BeAl2SiN4 (space group I-42m, No. 121) by r2SCAN => cell parameter a 4.220 Å, unit cell dimension c 8.446 Å, density ρ 3.247 g/cc, ⟨d_NN⟩ 1.793 Å
SrAs2 (space group P2_1/m, No. 11) by r2SCAN => electronic DOS in a window of about ±0.2 eV centered on the Fermi energy 0.071 states/eV per atom
GaVO4 (space group I-4) by r2SCAN => static dielectric constant 5.5
ordered PbSe0.5S1.5 (space group Fmm2, No. 42) by TPSS (remark: doubtful: the cell and its end members may not have kept one structure) => mixing energy relative to PbSe2 and PbS2 in the I4/mcm structure 11.43 meV atom⁻¹
WSe3 (space group Pm-3m, No. 221), +0.8% biaxial strain parallel to (001) by r2SCAN => density ρ 5.805 g/cc, ⟨d_NN⟩ 2.463 Å, first-shell W bond distance (max.) 2.480 Å
Hg5SSeTe3 (space group Cm, No. 8) by r2SCAN => density ρ 7.728 g/cc, ⟨d_NN⟩ 2.702 Å, cell parameter a 23.38 Å, b lattice parameter 4.502 Å, unit cell dimension c 6.346 Å, β (conventional cell) 105.7 deg
HfNi2Si2 (space group I4/mmm, No. 139) by r2SCAN => calculated E_g 0.00 eV
LiScSn2O6 (space group R3, No. 146), uniaxial [0001] strain of -2.4% by N12 => energy relative to the unstrained structure 4.114 meV atom⁻¹, applied uniaxial stress (σ > 0 for tension) -4.478 GPa